Simulation summary

Sc3 Se2 Te2 [C2/m] / r2SCAN+rVV10 / D(E) averaged from about 0.2 eV below to about 0.2 eV above EF 0.329 states/eV per atom
Co2 Ga2 Sn1 [P-3m1], (0001) face, 14.6 Å film / DFT-HSE06 / D(E) averaged from about 0.2 eV below to about 0.2 eV above EF 0.527 states/eV per atom
IrCo, (010) film, about 8 Å thick ({0001} on the underlying hexagonal axes), with Ru for the outermost Co / DFT-PBEsol (remark: doubtful) / D(E) averaged from about 0.2 eV below to about 0.2 eV above EF 1.320 states/eV per atom / largest local spin magnetic moment μ_spin 0.717 μ_B
Hf1 N2 Ti1 Zr2 [Amm2] / DFT-PBEsol / D(E) averaged from about 0.2 eV below to about 0.2 eV above EF 0.507 states/eV per atom
Ba1 La2 Pt1 [R-3m], (11-20) face, 8.4 Å film / DFT-HSE06 / D(E) averaged from about 0.2 eV below to about 0.2 eV above EF 1.279 states/eV per atom
Ta6Cr5Mn [Immm], (001) surface, 19.4 Å film / HISS / D(E) averaged from about 0.2 eV below to about 0.2 eV above EF 0.650 states/eV per atom
Mg1 Pd1 Y1, slab cut parallel to the (001) plane, about 13 Å thick (on the ordered crystal's own axes), with Lu for the outermost Y / AM05 / D(E) averaged from about 0.2 eV below to about 0.2 eV above EF 0.723 states/eV per atom
V2CrMn [Fm-3m], (110) surface, 8.1 Å film / DFT-PBEsol / D(E) averaged from about 0.2 eV below to about 0.2 eV above EF 1.020 states/eV per atom
Ag1 Cu3 [P4/nmm], (100) face, 8.2 Å film / DFT-r2SCAN / D(E) averaged from about 0.2 eV below to about 0.2 eV above EF 0.316 states/eV per atom
Ni1 P1 Ta1 [Pnma], (010) face, 7.1 Å film / r2SCAN+rVV10 / D(E) averaged from about 0.2 eV below to about 0.2 eV above EF 0.532 states/eV per atom
Co1 P1 Sr1 Zn1 [P4/nmm], (101) face, 3.5 Å film / DFT-PBEsol (remark: doubtful) / D(E) averaged from about 0.2 eV below to about 0.2 eV above EF 0.962 states/eV per atom
Heusler NbNi2Ga [Fm-3m], (110) face, 6.3 Å film / DFT-r2SCAN / D(E) averaged from about 0.2 eV below to about 0.2 eV above EF 0.857 states/eV per atom
Au3 Ge1 La1 [Cm] / DFT-HSE06 / D(E) averaged from about 0.2 eV below to about 0.2 eV above EF 0.363 states/eV per atom
In1 Sn1 Y1 [P3m1], (11-20) face, 4.6 Å film / DFT-r2SCAN / D(E) averaged from about 0.2 eV below to about 0.2 eV above EF 0.605 states/eV per atom
Co1 Mo5 Ta6 [Immm], (001) face, 13.5 Å film / r2SCAN+rVV10 / D(E) averaged from about 0.2 eV below to about 0.2 eV above EF 0.771 states/eV per atom
Hf5MnRh4 [P4/mmm], (101) surface, 9.4 Å film / DFT-r2SCAN (remark: doubtful) / D(E) averaged from about 0.2 eV below to about 0.2 eV above EF 0.847 states/eV per atom